Calculated properties

| compound | space group | case | theory | remark | result |
|---|---|---|---|---|---|
| gaseous Al2Cl6 | - | name: aluminium trichloride dimer | binary-encounter-Bethe (BEB) theory on G0W0 levels//ωB97X-D3(BJ) | not checked against measurements | E(σ$_{max}$) for electron-impact ionization 68 eV |
| the aqueous cleavage of the Ti-O bond of TiF3-OTi(OH)3 (a cluster model of TiO2) by H3PO4 | - | 3 further explicit waters, etchant at 1 mol/L, a path on which the metal first binds the new group | ωB97M-V/SMD//B3LYP-D4 | this method missed its lab check; the change with temperature is unreliable; the metal has fewer neighbors than in many solids, so may react far more easily than its film; the metal may hold too few waters; ωB97M-V's barriers on metals are below measured ones; forms with a further bridge, which can be much lower, were left out | ΔG‡ at 80 °C (maximum rise in G from the reactants or any prior minimum) 51.5 kJ/mol; lg(k/s⁻¹) per bond from Eyring theory at 80 °C and c(etchant) = 1 mol/L 5.3; ΔG‡ at 160 °C (maximum rise in G from the reactants or any prior minimum) 53.2 kJ/mol; lg(k/s⁻¹) per bond from Eyring theory at 160 °C and c(etchant) = 1 mol/L 6.5 |
| theta-Al$_2$O$_3$ | No. 12 | Mg$_{\mathrm{Al}}$-Ga$_{\mathrm{Al}}$, charge +1, spin 1, on the Al site with 4 O at a mean 1.77 Å and the Al site with 6 O at a mean 1.93 Å, about C1 symmetry, nucleus: O with 3 Al at 1.77 to 1.87 Å, 2.63 Å from the atom with the most spin | r²SCAN on HSE06 geometries | - | nuclear quadrupole coupling constant of ¹⁷O 3.16 MHz; Voronoi spin population of the atom 0.075 electrons |
| wurtzite GaN | P63mc | Pd on Ga's site, neutral, 3 unpaired electrons | DFT (r2SCAN) | - | shortest Pd–N distance around Pd (×4) 2.10 Å; Pd–N bond-stretching force constant (4 nearest N neighbours) 6.3 eV/Å² |
| reaction Hf(CH3O)(MeCp)2(CH2)* → Hf(CH3O)(MeCp)2* + CH2* on Si-terminated HfSi(210) (axes b < c < a) | - | - | r²SCAN+rVV10//rev-vdW-DF2 | this method puts whole depositions too far uphill | reaction energy with each species adsorbed separately -0.08 eV |
| 4H-SiC | P63mc | B on Si's site next to S on C's site, 4H polytype, charge +1, Cs symmetry, atom: the defect's B, with 3 C and 1 S as neighbours | PBEsol at r²SCAN's lattice | - | Einstein frequency along the stiffest axis (all other atoms fixed) 702 cm-1 |
| clean β-Ga$_2$O$_3$(010) slab | - | Zn atom (in C2H5Zn; bonded to C, and to 2 O and Ga of the surface) of reacted ZnEt2 (split into C2H5Zn (on Ga and O) and C2H5 (on Ga)), surface concentration Γ = 0.73 nm⁻² | PBEsol ΔSCF on r²SCAN+rVV10 geometries | its lab check passed, but had no case like this; the surface is metastable, as it has a lower form; its calibration, in a metal, may not carry over; other products may be lower | binding energy E$_b$ of the zinc 2p3/2 level with respect to the vacuum level of the surface without adsorbates (calibrated to one measured line) 1028.50 eV |
| RuO(OH)* + H* -> RuO* + H$_2$O* on Al/Ru-terminated RuAl (110) | - | - | RPBE//rev-vdW-DF2 | this method puts whole depositions too far uphill | reaction energy with each species adsorbed separately 0.66 eV |
| pristine (111) facet of Rh | - | ordered monolayer of the thiol C12H10S (R-SH → RS* + ½ H2, R = biphenyl-4-yl), 3.22 molecules per square nanometre, with 1 in the computational cell | r²SCAN+rVV10 on rev-vdW-DF2 geometries | not checked against measurements | monolayer formation energy per molecule from the uncoated substrate and the vapor (negative values favorable) -2.88 eV; bare-surface work function Φ$_0$ 5.25 eV |
| amorphous InGaZnO4 (cooled at 270 K/ps) | - | O atom (neighbours Zn at 1.88 Å (which has 4 O), Zn at 1.97 Å (3 O), Zn at 1.98 Å (4 O), Zn at 2.05 Å (4 O); 2.69 Å from the defect) at an O vacancy holding one H (charge -1; as H on metal; the missing O was bonded to 1 In, 1 Ga and 2 Zn; nearest metals Ga at 1.7 Å, Zn at 1.9 Å, In at 2.1 Å, Zn at 2.2 Å and Zn at 3.4 Å) | r²SCAN ΔSCF | not checked against measurements; a learned potential made the glass; metals trap two of the electrons, and in HSE06 such forms are almost never as stable as charge +1; without the cell's charged background, about 0.2 eV higher per unit of positive charge | XPS chemical shift ΔE$_b$ of the O 1s level relative to its mean in the defect-free film -0.08 eV |
| Si$_3$H$_8$ adsorbed on Si-terminated NiSi$_2$(111) with 15.6 × 10¹⁴ atoms/cm² of predeposited Si | - | simulation cell of 1.15 nm² in the surface plane | RPBE//rev-vdW-DF2 | the same calculation in rev-vdW-DF2 missed its lab check on clean surfaces | chemisorption or physisorption energy (negative if bound) 0.31 eV; ΔΔE_ads vs. clean surface (positive = weaker binding) 0.02 eV |
| diamond cubic Si | No. 227 | Cl$_{\mathrm{i}}$-Sn$_{\mathrm{Si}}$, N↑ − N↓ equivalent to 0 μB at q = +1 and 1 μB at q = 0 | hybrid DFT (HSE06) | the pair isn't bound at some charges; depends on the cell's size; such values missed their lab check | structural relaxation energy of the q = +1 state from the atomic positions of the q = 0 state 0.09 eV; S$_{HR}$ in charge state +1, from the geometry of charge state 0 3.7; 1D effective phonon energy ħΩ, charge +1, +1/0 CCD 23 meV; 1D effective phonon energy ħΩ, charge 0, +1/0 CCD 11 meV; PL FWHM (0 K, hole capture, initial charge 0) 0.14 eV |